Computed values

Q: What does r2SCAN meta-GGA give for Sn substituting for Ga in MgCdGa4O8 (F-43m) (25% Sn)?
A: The computed largest gap near E<sub>F</sub> is 2.024 eV and the computed occupied-unoccupied gap is 0.000 eV.

Q: What does DFT (PBEsol) give for the (010) surface of Li2GaAlO4 (C2/m) (7.1 Å film)?
A: The electron affinity χ is 3.15 eV.

Q: What does optB88-vdW give for Pt<sub>6</sub>GeGaSi (P-6, no. 174)?
A: The V/N is 15.6 A^3/atom.

Task: estimate the DFT (PBE) result for the WSiC<sub>2</sub>(11-20) surface (R3m, no. 160) (9.3 Å thick).
Answer: vacuum work function 4.65 eV